Simulation summary

When orthorhombic HfNbMo$_{14}$ (Cmmm) is calculated with DFT (r2SCAN), the intraband plasma frequency is 7.00 eV, the rms Fermi velocity ⟨v_F²⟩^(1/2) is 7.85 ×10⁵ m/s, the ρλ is 8.45 ×10⁻¹⁶ Ω m², the smallest intraband plasma frequency is 6.58 eV, the maximum plasma frequency is 7.27 eV and the resistivity scaling figure of merit ρλ for the best axis is 7.79 ×10⁻¹⁶ Ω m².